Ti_Hf defect near the interface between amorphous HfO2 and the amorphous SiO2 beneath it, 0.4 Å deep in the a-HfO2 layer measured from interface 2, bonded to 7 O | HSE06 hybrid DFT (remark: one site in one model; shallow levels aren't counted; includes a wider rearrangement of the stack) | stable charge state q at E_F = E_V (amorphous HfO2): 0.00 e | most stable charge state when E_F lies at the CBM of a-HfO2: -4 e
hydrogen interstitial near the heterointerface of an amorphous HfO2 film on amorphous Al2O3, 1.4 Å from interface 2 in a-Al2O3, bonded to 1 O for q = +1 and to 2 Hf for q = -1 | r2SCAN meta-GGA (remark: one site in one model; shallow levels aren't counted; its depth differs with its charge) | stable charge state q at E_F = E_V (amorphous HfO2): 1 e | most stable charge state when E_F lies at the CBM of a-HfO2: -1 e